Computed values

At the PBEsol ΔSCF on r²SCAN+rVV10 geometries level, a surface In atom (bonded to 3 P, and to N of the adsorbate; 0.2 Å below the adsorbate-free surface's top heavy atom; one of 2 alike) beside reacted Sn(NMe2)4 (split into C6H18N3Sn (on In) and C2H6N (on P)) on bare, unpassivated (110) InP (adsorption density 0.68 nm⁻²) (remark: its lab check passed, but had no case like this; its calibration, in a metal, may not carry over; other products may be lower) shows an E<sub>B</sub>(In 3d5/2) (adsorbate-free surface E<sub>vac</sub> = 0, calibrated to one experimental line) of 449.10 eV.
At the PBEsol ΔSCF on r²SCAN+rVV10 geometries level, a surface In atom (bonded to 5 O, and to O of the adsorbate; 1.5 Å below the adsorbate-free surface's top heavy atom; one of 2 alike) beside reacted HCOOH (split into CHO2 (on In) and H (on O)) on fluorinated (111) surface of cubic bixbyite In<sub>2</sub>O<sub>3</sub> with 3.4 bridging F atoms per nm² (adsorption density 0.56 nm⁻²) (remark: its lab check passed, but had no case like this; its calibration, in a metal, may not carry over; other products may be lower) shows an E<sub>B</sub>(In 3d5/2) (adsorbate-free surface E<sub>vac</sub> = 0, calibrated to one experimental line) of 450.08 eV.